DFT results

Within PBE, Zr2RuPtNi2Si4 (space group C222) is found to have a bulk modulus of 179 GPa.
Within HSE06, the point defect Ge_P in wurtzite InP (space group No. 186) (x_Ge = 25%) (remark: doubtful) is found to have a net spin moment of the cell of 0.000 μB and a largest spin moment on one atom of 0.000 μB.
Within LDA, a sheet of GaTeCl (space group Pnnm) (1 layer) is found to have a hole mass (harmonic mean over directions) of 0.318 m_e.
BN(110) surface (space group No. 216) (7.7 Å thick film) was studied in PBE, where its ionization potential equals 6.58 eV.